Calculated properties

DFT-r2SCAN run on initially bare MgO(100), then modified (O replaced by 2 F: 0.7 per nm²), recoil ejection of MgF2 from the surface, kick along the outward normal to the group MgF2 as a whole with ligands that it shared with its neighbours, which has 4 Mg-O and 5 F-Mg bonds to the surface and whose Mg lies 1.41 Å below the highest atom, 1.41 nm² cell at 0 K finished: mean length of its Mg-O bonds to the surface (before the kick) = 2.17 Å, mean length of its F-Mg bonds to the surface (before the kick) = 2.10 Å, mean Mg-F bond length within the group (before the kick) = 2.20 Å, total Bader charge of the group (before the kick) = -0.11 e, Bader charge of the kicked Mg (before the kick) = 1.70 e, mean Bader charge of the Mg bonded to it (before the kick) = 1.68 e